First-principles data

* rhombohedral NaLi4NBr2 (R-3m, rhombohedral): MACE-MPA-0 (machine-learned potential) incompressibility 36 GPa
* tetragonal CuIn3Sb2S2 (P-4m2, tetragonal): GGA-PBEsol incompressibility 54 GPa
* Cu2MgGeS2Te2 (Fmm2): SevenNet-l3i5 (machine-learned potential) incompressibility 58 GPa
* PtAgCu (I4mm): PET-OMAD-S (machine-learned potential) incompressibility 167 GPa
* tetragonal Sr2IrZnC (P4/mmm, tetragonal): MACE-MPA-0 (machine-learned potential) incompressibility 55 GPa
* hexagonal RbAgSe (P63/mmc, hexagonal): GGA-PBEsol incompressibility 32 GPa
* Pt9Cd2In (P-3m1): GGA-PBEsol incompressibility 226 GPa
* tetragonal AgCuCdSiS4 (I-4, tetragonal): Hartree-Fock (remark: doubtful: it relaxed to a cell whose proportions differ from the given one's by over 8%) incompressibility 48 GPa